First-principles data

1. GaN (gallium nitride), Rh_Ga center, charge +2, atom: Rh with 4 N at 1.92 to 1.95 Å, part of the defect: HSE06 ΔSCF on r²SCAN geometries (remark: such values missed their lab check, which had only other elements) Rh 3d XPS chemical shift vs. interstitial Rh (q = -1) 6.62 eV